DFT results

compound & space group & system & functional & remark & result \\
\hline
In2Al2P3As & No. 115 & - & DFT-PBEsol & - & E_form -0.4 eV atom⁻¹ \\
BaPdGe3 & I4mm & -2% uniaxial strain along [110] & DFT (LDA) & - & volume 21 Å³ per atom \\
chalcopyrite Ga0.5Al0.5P & - & - & sX-LDA & doubtful: it includes the strain energy of another functional's geometry & energy relative to the P-4m2 phase -1.11 meV per atom \\
Li2LaBiSeS3 & No. 6 & - & DFT-PBEsol & - & direction-averaged optical dielectric constant 8.091; polarization-averaged long-wavelength refractive index 2.845 \\
Hf2Zn & I4/mmm & - & TPSS & - & E_form -0.2 eV atom⁻¹ \\
PbMg4TeS2Se2 & No. 8 & - & DFT-PBEsol & - & volume 22 Å³ per atom \\
SrCaRh4Sn4 & No. 65 & - & r2SCAN+rVV10 & - & D(E) averaged from about 0.4 eV below to about 0.4 eV above E_F 0.412 states/eV per atom; alloy formation enthalpy from the I4/mmm parent compounds SrRh2Sn2 and CaRh2Sn2 1.849 meV per atom \\
BaCF & No. 12 & - & SevenNet-l3i5 (machine-learned potential) & - & E_form -2.0 eV atom⁻¹ \\
Ru3Sb & No. 194 & - & DFT-r2SCAN & doubtful & theoretical density 11.71 g/cc \\
Ag2SiSe2Te & No. 36 & - & PET-OMat-S (machine-learned potential) & - & minimum optical phonon frequency ω_min at the Γ point (imaginary modes negative) 24.56 1/cm; κ_l,avg (300 K) 0.420 W/mK; direction-averaged lattice contribution to the thermal conductivity at 300 K with every element isotopically pure 0.424 W/mK \\
NaMgCuF6 & No. 149 & - & HISS & doubtful & electron band mass 5.82 mₑ \\
AgAuAl2O4 & No. 164 & SL with (m, n) = (2, 2) & DFT-PBEsol & - & electron band mass 0.59 mₑ \\